DFT results

Pb5Si4C [Imm2, No. 44], lattice fixed to that of Sn5Si4C by DFT-LDA => density of states N(E) averaged over approximately EF ± 0.2 eV 0.377 states/eV per atom
CaTiIrAl [P4/nmm, No. 129], -1.5% equibiaxial strain in (110) by r2SCAN meta-GGA (remark: doubtful: the average over energy may be far from the value at the Fermi level itself, and can even change the other way) => density of states N(E) averaged over approximately EF ± 0.2 eV 0.227 states/eV per atom
Mg2IrZnO6 [R3, No. 146], [11-20]–[0001] shear strain: +3% by DFT (PBEsol) => density of states N(E) averaged over approximately EF ± 0.2 eV 0.698 states/eV per atom, E(ε) − E(0) 1.372 meV atom⁻¹, τ_shear 1.372 GPa
V3Re5 [P4/mmm, No. 123] by AM05 => density of states N(E) averaged over approximately EF ± 0.2 eV 0.794 states/eV per atom
LaRhSiP [P4/nmm, No. 129] by DFT (PBEsol) => density of states N(E) averaged over approximately EF ± 0.2 eV 0.414 states/eV per atom, Hill shear modulus 58.76 GPa, polycrystalline Young's modulus (Hill) 149.6 GPa, c11 195.2 GPa, c12 98.38 GPa, c13 55.84 GPa
TaIr2 [Fd-3m] by HSE06 hybrid DFT => density of states N(E) averaged over approximately EF ± 0.2 eV 0.979 states/eV per atom, Hill shear modulus 130.0 GPa, polycrystalline Young's modulus (Hill) 344.8 GPa, c11 461.6 GPa, c12 264.7 GPa, c44 156.6 GPa
WC-type tungsten mononitride by DFT (PBEsol) => density of states N(E) averaged over approximately EF ± 0.2 eV 0.498 states/eV per atom, average vF 7.243 10⁵ m/s
beta-tungsten monoboride [Cmcm, No. 63], -1.2% equibiaxial strain in (001) by HSE03 => density of states N(E) averaged over approximately EF ± 0.2 eV 0.317 states/eV per atom, average vF 7.984 10⁵ m/s, E(ε) − E(0) 6.424 meV atom⁻¹, avg. in-plane stress (+ = tension) -8.331 GPa